DFT results

Calculations on carbon substituted for silicon near the interface of SiO2 with the (11-20) face of 4H-SiC (d = 0.9 Å into 4H-SiC (interface 1), bonds to 3 C + 1 O) with TASK (remark: one site in one model; one charge is only metastable; the same calculation in HSE06 missed its lab check) yield a thermodynamic charge-state transition energy (+2/+1) measured from the valence band top of 4H-SiC of -0.98 eV, a thermodynamic charge-state transition energy (+1/0) measured from the valence band top of 4H-SiC of -0.43 eV and a thermodynamic charge-state transition energy (-1/-2) measured from the valence band top of 4H-SiC of 3.14 eV. With HISS, we obtain for a near-interface carbon interstitial in Al2O3/4H-SiC(0001) (a-Al2O3 on 4H-SiC(000-1), C face, interface 2, 0.5 Å into the Al2O3, neighbours 1 C, 3 Si at q = +2, 2 Al, 1 C, 1 Si at q = -4) (remark: one site in one model; includes a wider rearrangement of the stack; involves a charge that breaks a bond of the interface's own; not converged with the cell's size; the same calculation in HSE06 missed its lab check) a thermodynamic charge-state transition energy (0/-2) measured from the valence band top of 4H-SiC of 1.84 eV.